Calculated properties

Q: What does PBEsol give for aluminum- and germanium-doped Pca2_1 ZrO₂ with the two dopants on 12.5% and 6.25% of the cation sites respectively and 3.12% of the O sites vacant for charge compensation (fully relaxed, single Zr₂₆Al₄Ge₂O₆₂ SQS) (remark: not checked against measurements; the cell is held, and may deform if free)?
A: The mean optical dielectric constant is 5.14.

Task: estimate the RPBE//r²SCAN+rVV10 result for the etch step (*Si)3SiH + CF3(g) → (*Si)3Si• + CHF3(g) (CF3• taking H) on Si(111), with one H on each top Si atom (1.15 nm² cell) (remark: not checked against measurements).
Answer: adsorption energy of the pre-reaction complex (negative if exothermic) 0.12 eV, reaction energy ΔEr (free reactants → free products) -1.18 eV, ΔE_rxn from isolated reactants to adsorbed products (before desorption) -1.09 eV and E_des of the gaseous product -0.09 eV

Task: estimate the ωB97M-V/SMD//B3LYP-D4 result for the intermediate in the aqueous oxidation of the Si-Si bond of Si(SiH3)F2-SiH3 (a cluster model of silicon) by ClO⁻ (3 further explicit waters, etchant at 1 mol/L, multistep oxidation; at this point: adduct).
Answer: bond order (Wiberg) of the Si–Si linkage to the departing fragment 0.87, partial charge on the central Si from IAO population analysis 1.16 e, IAO partial charge of the leaving silicon atom 0.31 e and Wiberg bond order of the new Si–O bond 0.51

Task: estimate the LC-ωPBE-D3(BJ)/SMD//B3LYP-D4 result for the aqueous cleavage of the Si-C bond of Si(CH2SiH3)F2-CH2SiH3 (a cluster model of SiC or SiCO) by HF (3 further explicit waters, etchant at 1 mol/L, associative path) (remark: this method missed its lab check).
Answer: ΔGRC relative to isolated reactants (T = 25 °C) 33.6 kJ/mol, activation free energy ΔG‡ from the isolated reactants to TS1 at 25 °C (H transfer with formation of the Si-F bond) 45.9 kJ/mol, relative Gibbs energy of the intermediate adduct (25 °C, separated reactants taken as zero) 44.6 kJ/mol, second transition-state free energy at 25 °C for silicon–carbon bond cleavage with 2 hydrogen transfers, referenced to infinitely separated reactants 158.2 kJ/mol and G(product complex) − G(separated reactants) at 25 °C -40.4 kJ/mol

Q: What does ωB97X-D3(BJ) give for gaseous Pt(MeCp)(CH2)(CH3)2?
A: The permanent electric dipole moment (μ) is 1.93 D.

Q: What does RPBE give for cubic tantalum metal in Im-3m, cubic (uniaxial deformation normal to the (111) planes, Poisson effect suppressed)?
A: The tensile stress (true) at 18% extension is 25.9 GPa, the tensile stress (true) at 21% extension is 27.7 GPa and the tensile stress (true) at 24% extension is 29.2 GPa.

Q: What does scalar-relativistic r²SCAN give for a pair of neutral Rb and Cs atoms in vacuum (for the lowest state found, signed by the polarity of the cesium end)?
A: The μ at 3.75 Å separation is 1.32 D.

Task: estimate the PBEsol + non-self-consistent spin-orbit coupling on rescaled r²SCAN geometries result for a freestanding [100]-oriented nanowire, 1.32 nm in diameter, of cubic gold in Fm-3m, cubic (32 atoms per unit cell).
Answer: electronic density of states at the Fermi energy, N(EF) 0.340 states/(eV atom)

Q: What does transition-state theory with Eckart tunneling on ωB97M-V//ωB97X-D3(BJ) give for the silyl-transfer reaction SiCl₄ + SiHCl₃ → Si₂Cl₆ + HCl in the gas phase (remark: not checked against measurements)?
A: The base-10 logarithm of the limiting high-pressure rate constant k∞ in cm³ molecule⁻¹ s⁻¹ at 100 °C is -56.2, the base-10 logarithm of the limiting high-pressure rate constant k∞ in cm³ molecule⁻¹ s⁻¹ at 200 °C is -47.4, the base-10 logarithm of the limiting high-pressure rate constant k∞ in cm³ molecule⁻¹ s⁻¹ at 300 °C is -41.6 and the base-10 logarithm of the limiting high-pressure rate constant k∞ in cm³ molecule⁻¹ s⁻¹ at 400 °C is -37.5.

Q: What does optB88-vdW//rev-vdW-DF2 give for the reaction Ir(CH2CHCH2)(CO)3(g) + 1/2 H2(g) → Ir(s) + CH3CHCH2(g) + 3 CO(g) (remark: this method missed its lab check, putting depositions too far uphill)?
A: The ZPE-uncorrected reaction energy (electronic energies only) is 1.31 eV, the reaction free energy at 200 °C with each gas at 1 bar is -0.54 eV, the reaction free energy at 300 °C with each gas at 1 bar is -0.91 eV and the reaction free energy at 400 °C with each gas at 1 bar is -1.27 eV.

Task: estimate the PBEsol (partly with r²SCAN force constants) + T-matrix and Boltzmann transport result for a H-on-N substitution in wurtzite aluminium nitride (charge state -1, 1 unpaired electron, off-site H resembling a vacancy-interstitial pair, free-carrier scattering neglected, directionally averaged) (remark: the same calculation in r2SCAN missed its lab check on dopants that give free carriers; the defect's scattering is probably a little low; leaves out scattering by the defect's spin or reorientation; the change in the bonds probably reaches beyond the atoms calculated; rough, as it's largely extrapolated to long waves; from a small supercell, whose images affect the defect strongly).
Answer: κ_lat(300 K) at a defect concentration of 1×10²¹ cm⁻³ 31.1 W m-1 K-1

Task: estimate the harmonic transition-state theory on r²SCAN+rVV10//rev-vdW-DF2 result for the reaction Ru(C2H5)Cp(CO)2* + O* → Ru(cyclo[CCHCHCHCH])(C2H5)(CO)2* + OH* on Ru(10-11) (remark: the same calculation in rev-vdW-DF2 missed its lab check on barriers; a lower minimum lies just before the saddle).
Answer: log10 of the site-normalized forward rate constant in s⁻¹ at unit coverages, 200 °C 7.0, log10 of the site-normalized forward rate constant in s⁻¹ at unit coverages, 300 °C 8.1 and log10 of the site-normalized forward rate constant in s⁻¹ at unit coverages, 400 °C 8.9